formula & symmetry & theory & average Bader charge of Cs [e] & average Bader charge of Pt [e] & average Bader charge of Hg [e] \\
\hline
Cs$_{2}$PtHg & P$\bar{3}$m1, trigonal & r2SCAN meta-GGA & 0.67 & -1.02 & -0.33 \\